K$_{3}$Mo$_{2}$O$_{7}$ [I4/mmm] by r2SCAN+rVV10 => shear modulus 58 GPa, Young's modulus 148 GPa
SiAs4S8 [I-4] by r2SCAN+rVV10 => shear modulus 8 GPa, Young's modulus 20 GPa
SnTa$_{2}$MoSe$_{3}$S$_{3}$ [P-1] by r2SCAN => shear modulus 44 GPa, Young's modulus 108 GPa
Li$_{4}$CuZnGe$_{2}$ [P-4m2] by r2SCAN+rVV10 => shear modulus 49 GPa, Young's modulus 117 GPa
InP by r2SCAN+rVV10 => shear modulus 34 GPa, Young's modulus 88 GPa [experiment: shear modulus = 34 GPa, Young's modulus = 93.8 GPa (zincblende, isotropic polycrystal average)]
Cd2GaAsS2 [Pmn2_1] by r2SCAN+rVV10 => shear modulus 23 GPa, Young's modulus 63 GPa
LiCuBe6Al [P3m1] by r2SCAN => shear modulus 113 GPa, Young's modulus 253 GPa
K$_{3}$NaMo$_{2}$O$_{8}$ [P-3m1] by r2SCAN+rVV10 => shear modulus 18 GPa, Young's modulus 46 GPa
Se$_{5}$S [P2/c] by r2SCAN => shear modulus 7 GPa, Young's modulus 17 GPa
Ca3Mg2Al4Si4P2 [P-3m1] by r2SCAN => shear modulus 47 GPa, Young's modulus 113 GPa
Ca$_{2}$TaSi$_{6}$N$_{11}$ [P4bm] by r2SCAN => shear modulus 80 GPa, Young's modulus 198 GPa
Th3P4-type La$_{3}$S$_{4}$ by r2SCAN => shear modulus 26 GPa, Young's modulus 71 GPa
Ni$_{2}$Cu$_{3}$Be$_{4}$Ga [P4/mmm] by r2SCAN => shear modulus 63 GPa, Young's modulus 168 GPa
YCo$_{3}$O$_{6}$ [Pnma] by r2SCAN => shear modulus 116 GPa, Young's modulus 296 GPa
Ga2SbAs [Pmn21] by r2SCAN+rVV10 => shear modulus 40 GPa, Young's modulus 98 GPa
LiTi$_{6}$C$_{5}$O$_{2}$ [R-3m] by r2SCAN => shear modulus 144 GPa, Young's modulus 351 GPa
NaPrP$_{2}$S$_{6}$ [P2$_{1}$/c] by r2SCAN => shear modulus 14 GPa, Young's modulus 36 GPa
CdZnSeS [R3m] by r2SCAN => shear modulus 22 GPa, Young's modulus 59 GPa
Ba2RuC18H18Cl6 [P-3] by r2SCAN+rVV10 => shear modulus 33 GPa, Young's modulus 80 GPa
Sn$_{4}$GeSe$_{5}$ [Pnma] by r2SCAN+rVV10 => shear modulus 20 GPa, Young's modulus 49 GPa
KMo$_{3}$Se$_{3}$ [P6$_{3}$/m] by r2SCAN => shear modulus 20 GPa, Young's modulus 51 GPa
Sr$_{3}$V$_{2}$MoO$_{9}$ [P4/mmm] by r2SCAN => shear modulus 108 GPa, Young's modulus 271 GPa
Cu4GeO4 [I41/a] by r2SCAN+U => shear modulus 7 GPa, Young's modulus 20 GPa
TlCuCd2Sb2Se2S4 [I-4] by r2SCAN => shear modulus 13 GPa, Young's modulus 33 GPa
ScTaN$_{2}$ [P6$_{3}$/mmc] by r2SCAN => shear modulus 212 GPa, Young's modulus 512 GPa
Mg$_{7}$Zn$_{3}$F$_{20}$ [Pmn2$_{1}$] by r2SCAN => shear modulus 49 GPa, Young's modulus 127 GPa
PaOsGe [Pnma] by r2SCAN => shear modulus 50 GPa, Young's modulus 135 GPa
MnSiP$_{5}$ [C2/m] by r2SCAN => shear modulus 116 GPa, Young's modulus 271 GPa
ZrTa4N6 [P6322] by r2SCAN => shear modulus 194 GPa, Young's modulus 477 GPa
Cd$_{3}$V$_{2}$O$_{8}$ [P2$_{1}$/c] by r2SCAN => shear modulus 25 GPa, Young's modulus 66 GPa
Th5Sn3B [P63/mcm] by PBEsol => shear modulus 48 GPa, Young's modulus 121 GPa
Cu$_{2}$MgO$_{4}$ [I4$_{1}$/a] by r2SCAN => shear modulus 71 GPa, Young's modulus 183 GPa